Compound	System	Theory	Remark	Result
rutile-structured TiO$_{2}$	(111) film clamped to the lattice of RuO2, space group C2/m, the ideal rutile cell's axes a ≤ b, single domain at 0 K and fixed strain	r²SCAN+rVV10 with PBEsol's Born charges and ε∞	this method missed its lab check; undoped rutile TiO2 comes out much too soft	through-thickness large-signal dielectric constant κ for a ±1 MV/cm field swing 342; out-of-plane ΔP at 1 MV/cm 30.22 μC/cm²; energy-storage density W at 1 MV/cm normal to the film 16.84 J/cm³
rutile-phase TiO$_{2}$ containing 1 Zn in place of Ti and 1 vacant O site per 12 formula units	lowest arrangement found, stress-free, space group Pm, the ideal rutile cell's axes a ≤ b, single domain at 0 K and fixed strain	LDA	the same calculation in r2SCAN+rVV10 missed its lab check; the cell is polar, so this may be a frozen ferroelectric's response; undoped rutile TiO2 comes out much too soft	differential permittivity along c averaged over fields from −1 to +1 MV/cm 189; electric polarisation induced by a 1 MV/cm field in the less polarisable sense of the c axis 13.66 μC/cm²; electrostatic energy density stored under a c-axis field of 1 MV/cm in the stiffer sense 5.64 J/cm³; electric polarisation induced by a 1 MV/cm field in the more polarisable sense of the c axis 19.57 μC/cm²; stored energy density at 1 MV/cm along c (softer field polarity) 8.45 J/cm³
rutile-phase TiO$_{2}$ containing 2 Al in place of Ti and 1 vacant O site per 8 formula units	minimum-energy configuration among those tried, (110) film with in-plane lattice fixed to RuO$_{2}$, SG Cm, ideal rutile axes a ≤ b, one domain, 0 K, constant strain	GGA-PBEsol	the same calculation in r2SCAN+rVV10 missed its lab check; the cell is polar, so this may be a frozen ferroelectric's response; undoped rutile TiO2 comes out much too soft	through-thickness large-signal dielectric constant κ for a ±1 MV/cm field swing 30.4; induced OOP polarization at 1 MV/cm (dielectrically stiffer sense) 2.51 μC/cm²; stored energy density U (E = 1 MV/cm, out of plane, stiffer polarity) 1.23 J/cm³
SrZrO$_{3}$ perovskite	epitaxial (110) film, in-plane biaxial strain of +2%, orthorhombic Pnma, pseudocubic a ≤ b, monodomain, 0 K, strain held fixed	r²SCAN+rVV10 with PBEsol's Born charges and ε∞	not checked against measurements	through-thickness large-signal dielectric constant κ for a ±1 MV/cm field swing 33.6; out-of-plane ΔP at 1 MV/cm 2.89 μC/cm²; energy-storage density W at 1 MV/cm normal to the film 1.44 J/cm³
RP-phase Sr$_{5}$Ti$_{4}$O$_{13}$	(001) film clamped to the lattice of SrMoO3, space group Cmc21, the ideal Ruddlesden-Popper cell's axes a ≤ b, single domain at 0 K and fixed strain	r²SCAN+rVV10 with PBEsol's Born charges and ε∞	this method missed its lab check; the cell is polar, so this may be a frozen ferroelectric's response	through-thickness large-signal dielectric constant κ for a ±1 MV/cm field swing 35.9; out-of-plane ΔP at 1 MV/cm 3.09 μC/cm²; energy-storage density W at 1 MV/cm normal to the film 1.54 J/cm³
(100) TiO$_{2}$/SiO$_{2}$ SL (anatase)	1 and 1 cation planes in turn, stress-free, space group P21/m, the ideal anatase cell's axes, single domain at 0 K and fixed strain	r²SCAN+rVV10 with PBEsol's Born charges and ε∞	this method missed its lab check	out-of-plane ε$_{r}$ between E = ±1 MV/cm 15.3; polarization change ΔP$_{⊥}$ under 1 MV/cm applied normal to the layers 1.26 μC/cm²; energy storage density at 1 MV/cm perpendicular to the layers 0.63 J/cm³
CaHfO$_{3}$ perovskite	(001) thin film, +1% in-plane biaxial strain, P21/m, pseudocubic setting with a ≤ b, single domain, clamped cell, 0 K	r²SCAN+rVV10 with PBEsol's Born charges and ε∞	not checked against measurements	through-thickness large-signal dielectric constant κ for a ±1 MV/cm field swing 22.4; out-of-plane ΔP at 1 MV/cm 1.90 μC/cm²; energy-storage density W at 1 MV/cm normal to the film 0.95 J/cm³
anatase phase of TiO$_{2}$	(001) film clamped to the lattice of SrVO3, space group I41/amd, the ideal anatase cell's axes a ≤ b, single domain at 0 K and fixed strain	LDA	the same calculation in r2SCAN+rVV10 missed its lab check	through-thickness large-signal dielectric constant κ for a ±1 MV/cm field swing 27.1; out-of-plane ΔP at 1 MV/cm 2.31 μC/cm²; energy-storage density W at 1 MV/cm normal to the film 1.15 J/cm³
perovskite SrTiO3 with 7 Ca for Sr in 8 formula units	one quasi-random cell, stress-free, space group Pm, pseudocubic axes a ≤ b ≤ c, single domain at 0 K and fixed strain	GGA-PBEsol	the same calculation in r2SCAN+rVV10 missed its lab check; functionals disagree on how polar it is; seems to include a switch that may be irreversible; the cell is polar, so this may be a frozen ferroelectric's response; omits the quantum motion that keeps real SrTiO3 non-polar	effective k value along b over ±1 MV/cm 225; change in b-axis polarization from 0 to 1 MV/cm, for the stiffer sign of the field 13.18 μC/cm²; energy storage density at 1 MV/cm along b, in the stiffer direction 4.74 J/cm³; electric-field-induced polarisation under 1 MV/cm in the more polarisable sense of the b axis 26.50 μC/cm²; ESD at 1 MV/cm along b (softer bias polarity) 5.63 J/cm³
LaGaO$_{3}$ perovskite	equilibrium Pnma lattice, pseudocubic a, b, c from shortest to longest, single domain under constant strain at 0 K	LDA	not checked against measurements	differential permittivity along c averaged over fields from −1 to +1 MV/cm 26.6; electric-field-induced polarisation in the c direction at 1 MV/cm 2.26 μC/cm²; charged energy density for a c-axis field of 1 MV/cm 1.13 J/cm³
rutile-structured TiO$_{2}$	monodomain epitaxial (111) film, misfit strain +0.5%, C2/m symmetry, a ≤ b in the ideal rutile setting, at 0 K and constant strain	LDA	the same calculation in r2SCAN+rVV10 missed its lab check; undoped rutile TiO2 comes out much too soft	through-thickness large-signal dielectric constant κ for a ±1 MV/cm field swing 232; out-of-plane ΔP at 1 MV/cm 20.43 μC/cm²; energy-storage density W at 1 MV/cm normal to the film 8.95 J/cm³
rutile-phase TiO$_{2}$ with 1 substitutional Hf on the Ti sublattice per 8-formula-unit supercell	monodomain epitaxial (110) film, misfit strain 0%, C2/m symmetry, a ≤ b in the ideal rutile setting, at 0 K and constant strain	GGA-PBEsol	the same calculation in r2SCAN+rVV10 missed its lab check; for one orientation of the dopants; undoped rutile TiO2 comes out much too soft	through-thickness large-signal dielectric constant κ for a ±1 MV/cm field swing 155; out-of-plane ΔP at 1 MV/cm 13.67 μC/cm²; energy-storage density W at 1 MV/cm normal to the film 5.76 J/cm³